First-principles data

formula & symmetry & case & functional & result \\
\hline
RuFe$_{2}$Al$_{3}$ & P4/mmm & neutral Fe-on-Ru antisite, 24-site supercell & HSE12s & density of states within about 0.4 eV of the Fermi level 0.291 states/eV per atom; spin polarisation near the Fermi level -26.27 %; net spin moment of the cell 23.6 μB; largest spin moment on one atom 3.079 μB \\
CoPt$_{2}$Cu & P4/mmm & (110)-oriented surface, 5.7 Å thick film & GGA-PBEsol & surface energy 2.43 J/m² \\
PtGaGe & F-43m & - & BEEF-vdW & density of states within about 0.4 eV of the Fermi level 0.325 states/eV per atom \\
Mn$_{2}$Ge & Fmmm & - & rev-vdW-DF2 & magnetic moment 1.73 μB per atom \\